First-principles data

According to PBEsol on rescaled r2SCAN geometries, N bound to a monovacancy in Au in Fm-3m (exposed to NH3 and H2 at 1 bar each, equilibrium vacancy population, compound formation suppressed) (remark: not checked against measurements) has a log10 of the nitrogen solubility (atoms per host atom) at 100 °C of -63.9, a log10 of the nitrogen solubility (atoms per host atom) at 400 °C of -34.3 and a log10 of the nitrogen solubility (atoms per host atom) at 800 °C of -20.4. According to r2SCAN, a nitrogen interstitial defect in Ti5Si3 in P63/mcm (N2 partial pressure of 1 bar, provided no compound precipitates) (remark: not checked against measurements; beyond the dilute limit, so only a formal value) has a log10 of the nitrogen solubility (atoms per host atom) at 100 °C of 47.3, a log10 of the nitrogen solubility (atoms per host atom) at 400 °C of 23.9 and a log10 of the nitrogen solubility (atoms per host atom) at 800 °C of 13.1. At the PBEsol on rescaled r2SCAN geometries level, a nitrogen interstitial defect in TiC in Fm-3m (kick-out configuration with N on the C site, in equilibrium with 1 bar N2, provided no compound precipitates) (remark: not checked against measurements; the lowest interstitial has a host atom off its site, which may take a high barrier to reach; in the undisturbed crystal it would dissolve less, bind to vacancies much more strongly and perhaps move faster) shows a log10 of the nitrogen solubility (atoms per host atom) at 100 °C of -12.8, a log10 of the nitrogen solubility (atoms per host atom) at 400 °C of -8.6 and a log10 of the nitrogen solubility (atoms per host atom) at 800 °C of -6.6. According to r2SCAN, a nitrogen interstitial defect in Al3Nb in I4/mmm (p(NH3) = p(H2) = 1 bar, assuming no compound formation) (remark: not checked against measurements) has a log10 of the nitrogen solubility (atoms per host atom) at 100 °C of -17.4, a log10 of the nitrogen solubility (atoms per host atom) at 400 °C of -9.2 and a log10 of the nitrogen solubility (atoms per host atom) at 800 °C of -5.2. At the RPBE on rescaled r2SCAN geometries level, a nitrogen interstitial defect in NbC in Fm-3m (p(NH3) = p(H2) = 1 bar, assuming no compound formation) (remark: not checked against measurements; the defect's cell may have distorted, which slightly raises its energy) shows a log10 of the nitrogen solubility (atoms per host atom) at 100 °C of -59.4, a log10 of the nitrogen solubility (atoms per host atom) at 400 °C of -31.8 and a log10 of the nitrogen solubility (atoms per host atom) at 800 °C of -18.8.